DFT results

H interstitial near the o-Hf₀.₅Zr₀.₅O₂(100)/a-SiO₂ interface, 6.2 Å deep on the o-Hf₀.₅Zr₀.₅O₂ side of interface 2, +1 charge state bonded to 1 O, -1 charge state bonded to 1×Hf + 1×Zr; hybrid DFT (HSE06) (remark: one site in one model; a metastable level; the H stays a proton, with its electrons on the stack's own atoms; this method missed its lab check); (0/-1) charge transition level above the VBM of orthorhombic Hf₀.₅Zr₀.₅O₂: 2.50 eV; (0/-1) CTL below the CBM of orthorhombic Hf₀.₅Zr₀.₅O₂: 3.07 eV; (0/-1) charge transition level above the VBM of amorphous SiO₂: 2.86 eV; trap level (0/-1) below EC of a-SiO₂: 4.61 eV